Crystal & Space group & Case & Method & Result \\
\hline
Mg2Co2H & P4/mmm & - & r2SCAN & atomic volume 12.1 Å3/atom \\
C3Cr4Nb & R-3m & - & r2SCAN & net magnetization 0.00 μB per atom \\
BCoMnO5 & P21/c & - & r2SCAN+U & maximum atomic magnetic moment μ_max 2.60 μB; J_s 0.48 T; energetic preference for ferromagnetism over the lowest-lying alternative ordering 1 meV per magnetic atom \\
Co2FePd2Rh & Amm2 & - & r2SCAN & net magnetization 1.52 μB per atom \\
F15H2NORb4Ti2 & P1 & - & r2SCAN & density ρ 3.31 g/cc; energy above the lowest-energy combination of other phases 9 meV/atom; cohesive energy E_c 4.38 eV atom⁻¹ \\
O6Ru2Y & P-31m & - & r2SCAN & E_form -1.89 eV atom⁻¹ \\
As2BiGeIn3Sn & R3m & (0001)-oriented surface & r2SCAN & surface energy σ 0.55 J m-2 \\
Hf2Mo2N & Pmmm & - & r2SCAN & net magnetization 0.00 μB per atom \\
GeInN3Zn & Pna21 & - & r2SCAN & calculated minimum direct band gap 1.18 eV \\
CaMn2Co5 & P-3m1 & - & r2SCAN & E_form -0.09 eV atom⁻¹ \\
GeMoNaP3 & P3m1 & - & r2SCAN+rVV10 & atomic volume 18.7 Å3/atom \\
CoCrLuSi2 & P4/nmm & (103)-oriented surface & r2SCAN & work function Φ 4.13 eV \\